DFT results

Task: estimate the DD-PBE0 on HSE06 geometries result for Ir at the Si position in 4H-silicon carbide (4H polytype, charge 0, spin 1/2, on the hexagonal site of Si, about Cs symmetry, nucleus: Si with 4 C at 1.88 to 1.90 Å, 3.1 Å from the atom with the most spin, mean of 2 alike) (remark: the isotropic part lacks core polarization).
Answer: isotropic hyperfine constant a(²⁹Si) -12.2 MHz and anisotropic HF interaction constant b for ²⁹Si (defined by A∥ = a + 2b) -0.79 MHz

Q: What does DD-PBE0 on HSE06 geometries give for a Be interstitial defect in c-silicon (charge +1, spin 1/2, about D3d symmetry, nucleus: Si with 4 Si at 2.35 to 2.36 Å, 5.24 Å from the atom with the most spin, mean of 12 alike) (remark: the isotropic part lacks core polarization)?
A: The isotropic hyperfine constant a(²⁹Si) is -4.12 MHz and the anisotropic HF interaction constant b for ²⁹Si (defined by A∥ = a + 2b) is -0.62 MHz.